DFT results

With PET-MAD-S 1.6 (machine-learned potential), we obtain for trigonal BaGa2H2 (P-3m1) (-3% [0001] uniaxial strain) a strain energy per atom of 2.708 meV/atom and a uniaxial stress (+ tensile, − compressive) of -1.675 GPa.